First-principles data

bare (111)-oriented palladium surface, C atom (bonded to O and 2 C, and to Pd of the surface; C-O 1.32 Å, C-C 1.46 to 1.51 Å, C-surface Pd 2.19 Å) of intact adsorbed acetylacetone (enol), at a coverage of 0.95/nm² by r²SCAN+rVV10 => Δz above the uppermost heavy atom of the adsorbate-free surface 2.1 angstrom
(101)-oriented alpha-cristobalite SiO<sub>2</sub> with 4.9 Q3 Si-OH surface sites per nm², band of the Al-C stretch of CH3 bonded to Al (mixed with the antisymmetric Al-O stretch of O bonded to two Al and C; one mode per cell) at the reacting site after the step O-SiMe3* + [AlMe2(OiPr)]2 → O-Al2Me3(OiPr)2* + SiMe4 (earlier: SiMe3(NMe2) binds at O-H and loses NMe2 as HNMe2), 1.6 nm² supercell by r²SCAN+rVV10 (remark: not checked against measurements; the product may have lower forms; less sure, as it couples to atoms that were held) => IR intensity per cell with the field normal to the surface 0.6 km/mol